Calculated properties

Compound & Space group & System & Functional & IP [eV] \\
\hline
CoPTe & P2$_{1}$3 & (001)-oriented surface, film thickness 8.6 Å & r²SCAN & 4.91 \\
Bi$_{2}$CaS$_{4}$ & R$\bar{3}$m & 2D sheet, 2-layer & HSE06+D3 & 6.70 \\